Task: estimate the the study of doping limits (r2SCAN, against HSE06's band edges) result for SnMgCu₂Te₄ (I4̄).
Answer: n-type doping limit below the conduction band minimum 0.29 eV, p-type Fermi-level pinning energy above the valence-band maximum 0.06 eV and minimum of the electron and hole doping limits 0.06 eV